DFT-r2SCAN run on tetragonal PbTiO3 [P4mm], Y on Ti's site finished: unpaired electrons (charge 0) = 1, unpaired electrons (charge -1) = 0.0
HSE06 on r2SCAN+rVV10 geometries run on polar orthorhombic (Pca21) HfO₂ with La on 3.12% of the cation sites and Nb on 3.12% of the cation sites, zero external stress, single Hf₃₀LaNbO₆₄ SQS cell, lowest-lying free (unconstrained) switching path found, 32-f.u. cell (remark: not checked against measurements) finished: switching barrier = 67.7 meV per formula unit
HSE06-D3(BJ)//r2SCAN+rVV10 run on non-crystalline SiO₂ carrying 4.1 Si-CH₃ moieties per nm², etch step (*O)3Si(CH3) + HF(g) + NH3(g) → (*O)2SiF(CH3) + *OH + NH3(g) (HF breaking the Si-O back bond, with NH3 as the proton's relay), scission of the 1.62 Å bond at the Si with starting bonds Si-O 1.62, 1.64, 1.67 Å and Si-C 1.85 Å, in-plane cell area 1.45 nm² (remark: r2SCAN+rVV10 missed its lab check on barriers; a better way to the gas may need less; may include the release of crowding strain; one patch of a glass that a learned potential made; one site of one small amorphous model) finished: overall barrier (largest rise from any state to a later one, desorption included) = 0.99 eV
DFT-r2SCAN run on amorphous In-Zn oxide (In:Zn = 1:3), O atom (bonded to 2 In and 2 Zn; 3.77 Å from the defect) at an O vacancy (charge +2; the missing O was bonded to 1 In and 3 Zn; nearest metals Zn at 1.9 Å, In at 2.6 Å, Zn at 2.7 Å, Zn at 2.7 Å and Zn at 3.1 Å) (remark: not checked against measurements; a learned potential made the glass; without the cell's charged background, about 0.2 eV higher per unit of positive charge; with the core hole its sign may differ) finished: initial-state O 1s binding-energy shift (relative to its element's mean in the defect-free film) = 0.38 eV, initial-state O 1s binding-energy shift (relative to the same atom without the defect) = -0.07 eV
HSE06 on r2SCAN geometries run on InGaZnO₄ in the R3m structure with 25% Si occupancy of the In positions (dopant density 3.1×10²¹ cm⁻³), ordered uncharged dopants in a crystal with separate gallium and zinc layers, r2SCAN-optimized lattice of the undoped material, spin-orbit effects ignored (remark: this method missed its lab check) finished: calculated change in the band gap (undoped host with as many electrons in jellium) = -0.244 eV, rise of the absorption edge (undoped host with as many electrons in jellium) = 1.878 eV, optical effective mass (undoped host with as many electrons in jellium) = 0.610 m_e, unscreened plasma energy (undoped host with as many electrons in jellium) = 2.63 eV
LAK on r2SCAN geometries run on amorphous indium gallium zinc oxide with an atomic ratio of In:Ga:Zn = 2:1:2, Zn atom (neighbours O at 1.91, 1.94 and 2.04 Å; nearest metal Ga at 3.01 Å; 1.86 Å from the defect) at an O vacancy (charge +1; the missing O was bonded to 1 In, 1 Ga and 1 Zn; nearest metals Ga at 1.8 Å, Zn at 1.9 Å, In at 2.4 Å, Zn at 3.3 Å and Zn at 3.4 Å) (remark: not checked against measurements; a learned potential made the glass; the isotropic part lacks core polarization; this form is never the stable one in HSE06) finished: isotropic ⁶⁷Zn hyperfine coupling = 186 MHz, principal ⁶⁷Zn hyperfine value (smallest in size) = 175 MHz, principal ⁶⁷Zn hyperfine value (middle in size) = 178 MHz, principal ⁶⁷Zn hyperfine value (largest in size) = 206 MHz
LAK on r2SCAN geometries run on amorphous In-Ga oxide (In:Ga = 3:1), In atom (bonded to 6 O; 3.91 Å from the defect) at an O vacancy holding two H (charge +2; as one H on metal and a hydroxyl; the missing O was bonded to 1 In and 2 Ga; nearest metals Ga at 1.7 Å, Ga at 2.2 Å, In at 2.4 Å, In at 3.2 Å and Ga at 3.4 Å) (remark: such values missed their lab check, which had only other elements; a learned potential made the glass; includes a lasting rearrangement of the glass) finished: quadrupole coupling C_Q of ¹¹⁵In = -175 MHz
DFT-r2SCAN run on Y-substituted Ga₀.₇₅Sc₀.₂₅N in the zinc blende structure, with an Y cation site fraction of 2.08%, fully relaxed Ga₃₅Sc₁₂YN₄₈ supercell, one special quasi-random structure (remark: not checked against measurements) finished: energy relative to the wurtzite phase = 58.1 meV per formula unit
LAK on r2SCAN geometries run on Bi-substituted 3C-SiC (F-43m, 0.926% of the C sublattice, dopant concentration 4.5×10²⁰ cm⁻³), periodic neutral impurities, r2SCAN lattice of the undoped host, spin-orbit coupling neglected (remark: not checked against measurements) finished: Fermi level above the conduction band edge (undoped host with as many electrons in rigid bands) = 0.295 eV, density of states at the Fermi level (undoped host with as many electrons in rigid bands) = 2.4e+21 per eV per cm³
r2SCAN+rVV10//rev-vdW-DF2 run on cyclo[CH(CH₂CH₃)CH₂CH₂CH₂CH₂](ads) on Ru(10-11) (remark: the same calculation in rev-vdW-DF2 missed its lab check) finished: adsorption energy (negative if bound) = -1.12 eV, formation energy (against CH4(g) and H2(g)) = 4.15 eV
DFT-r2SCAN run on C dangling bond (backed by three Si, a C adatom over a second-layer C) with added H near the interface of SiO2 on the polar faces of 4H-SiC (model 2), in a-SiO₂ 0.4 Å from interface 1, the Si-face 4H-SiC(0001)/a-SiO₂ interface (remark: one site in one model; a lower structure may be missing; the defect moves or rebonds away from this site; the same calculation in HSE06 missed its lab check) finished: transition level above valence band of 4H-SiC (+2/0) = 0.31 eV
r2SCAN+rVV10 in VASP run on SiBr4 adsorbed on Si(100)-(2×1), with one OH and one H on each dimer, and every OH on the same side of the row, coverage 0.85 per nm², intact (remark: not checked against measurements) finished: adsorption energy (negative if bound) = -0.47 eV
RPBE//rev-vdW-DF2 run on CH₂NH adspecies on the Si-terminated (011) surface of IrSi (cell axes b < a < c) (remark: the same calculation in rev-vdW-DF2 missed its lab check) finished: adsorption energy (negative if bound) = -0.96 eV, formation energy (against CH4(g), NH3(g) and H2(g)) = 1.49 eV
r2SCAN-D4/SMD//B3LYP-D4 with 12 explicit outer waters run on complexation equilibrium [TiF₂(H₂O)₄]²⁺ + F⁻ ⇌ [TiF₃(H₂O)₃]⁺ + H₂O in water (remark: the same calculation in ωB97M-V/SMD missed its lab check; the method's mean absolute error on like measurements is 1.9 log units) finished: log10 of the binding constant at 25 °C = 5.9
r2SCAN with semicore states run on amorphous InGaZnO₄ cooled from the melt at 270 K/ps, 24 In atoms, pristine, quenched model 2 (remark: such values missed their lab check, which had only other elements; a learned potential made the glass) finished: mean size of the quadrupole coupling C_Q of ¹¹⁵In (over all) = 242 MHz, mean size of the quadrupole coupling C_Q of ¹¹⁵In (over the 11 bonded to 5 O) = 251 MHz, mean size of the quadrupole coupling C_Q of ¹¹⁵In (over the 12 bonded to 6 O) = 229 MHz
DFT-r2SCAN run on 3C-SiC (F-43m) with In on 3.12% of the Si sites (1.5×10²¹ cm⁻³), periodic array of neutral dopants, at the undoped r2SCAN lattice, no spin-orbit coupling (remark: not checked against measurements; its carriers are neither clearly free nor bound; the valence band edge is ill-defined) finished: shift on doping of the lowest level into which the valence band edge splits (minority spin) = -0.392 eV, spectral weight of the lowest level into which the valence band edge splits (minority spin) = 33 %, shift on doping of the second-lowest level into which the valence band edge splits (minority spin) = 0.252 eV, spectral weight of the second-lowest level into which the valence band edge splits (minority spin) = 63 %
scalar-relativistic r2SCAN run on two-atom system of uncharged Ne and Mn in free space, best candidate found for the electronic ground state finished: highest occupied orbital energy (0.9 Å apart) = -4.27 eV, highest occupied orbital energy (1 Å apart) = -4.16 eV, highest occupied orbital energy (1.1 Å apart) = -3.43 eV, highest occupied orbital energy (1.2 Å apart) = -3.01 eV, highest occupied orbital energy (1.3 Å apart) = -2.74 eV, highest occupied orbital energy (1.4 Å apart) = -3.82 eV
r2SCAN+rVV10//rev-vdW-DF2 run on the reaction SiICH3* → SiCH3* + I* on Si-terminated tetragonal MoSi2(112) (remark: not checked against measurements; the surface itself rearranges) finished: reaction energy (each species adsorbed separately) = -0.39 eV
rev-vdW-DF2//r2SCAN+rVV10 run on clean Cu(111), reaction SiMe3(NHSiMe3) → SiMe3* + NHSiMe3* (SiMe3(NHSiMe3) = hexamethyldisilazane), simulation cell cross-section 0.88 nm² (remark: not checked against measurements) finished: reaction energy (from the separated reactants to the adsorbed products) = -0.17 eV
PBEsol on HSE06 geometries run on c-indium oxide, complex formed by indium-site silicon and oxygen-site nitrogen, S = 1/2 center of charge +3 and roughly C1 symmetry, on the In site coordinated by 6 O at 2.19 Å on average finished: net spin on all the In atoms = 0.02 electrons, net spin on all the N atoms = 0.65 electrons, net spin on all the O atoms = 0.32 electrons, net spin on all the Si atoms = 0.00 electrons
DD-PBE0 on HSE06 geometries run on 4H-silicon carbide, silicon-site cobalt, 4H polytype, charge -1, spin 2, on the hexagonal site of Si, about Cs symmetry, nucleus: Co with 4 C at 1.98 to 2.00 Å, part of the defect and with the most spin (remark: the ground state is unsure) finished: net spin on the atom (in its Voronoi cell) = 2.712 electrons
DFT-r2SCAN run on baddeleyite (zirconia), Ruᵢ migration, path: the lowest for long-range travel within one plane, charge +1 (remark: a rival form or path lies close; the supercell may bias an open shell's anisotropy; a doubtful electronic state; not checked against measurements) finished: migration barrier at a hydrostatic volume change of -1.5% = 2.904 eV, migration barrier at a hydrostatic volume change of +1.5% = 2.903 eV, migration barrier at -2% biaxial strain in the (001) plane = 3.018 eV, migration barrier at +2% biaxial strain in the (001) plane = 2.787 eV, migration barrier at -1% strain under uniaxial stress along [100] = 2.821 eV, migration barrier at +1% strain under uniaxial stress along [100] = 3.019 eV
rev-vdW-DF2//r2SCAN+rVV10 run on unfunctionalized hexagonal La₂O₃(0001), reaction La(acac)3* + 3 H* (on O) → La vacancy holding 3 H + La(acac)3(g) at a top La atom (originally bonded to 6 O), 1.20 nm^2 surface supercell (remark: not checked against measurements; a state may be metastable; crowded by its periodic images) finished: desorption energy of the etch product = 3.62 eV
rev-vdW-DF2 run on the reaction Al(hfac)(CH3)* → Al(CH3)* + hfac* on Rh(211), hfac: hexafluoroacetylacetonate (remark: this method missed its lab check) finished: activation barrier from the adsorbed reactant = 1.24 eV